Simulation summary

* hexagonal K3P (space group P6_3/mmc): GW (G0W0 from r2SCAN) calculated band gap 1.10 eV
* monoclinic Rb2BaO2 (space group P2_1/c): HSE06 hybrid DFT calculated band gap 2.92 eV
* rhombohedral Ce6NbO12 (space group R-3): HSE06 hybrid DFT calculated band gap 0.00 eV
* triclinic Li2CeCuCl8 (space group P-1): HSE06 hybrid DFT calculated band gap 2.50 eV
* KBiSnS3 (space group P21/m): HSE06 hybrid DFT calculated band gap 1.89 eV
* orthorhombic Hf2Pt3 (space group Cmcm): r2SCAN meta-GGA calculated band gap 0.00 eV
* orthorhombic SiO2 (space group Ima2): HSE06 hybrid DFT calculated band gap 7.45 eV [lab value: SiO2 (phase not stated): band gap 9.0 eV (indirect)]
* Ni5RhTe12 (space group C2/m): r2SCAN+rVV10 calculated band gap 0.00 eV
* Rb2KTlI4 (space group P2/m): HSE06 hybrid DFT calculated band gap 4.24 eV
* orthorhombic CsTl3Cl4 (space group Cmmm): HSE06 hybrid DFT calculated band gap 3.65 eV
* Ba2CoBr6 (space group P21/c): HSE06 hybrid DFT calculated band gap 3.85 eV
* trigonal CaGaIrO6 (space group P-31c): HSE06 hybrid DFT calculated band gap 0.18 eV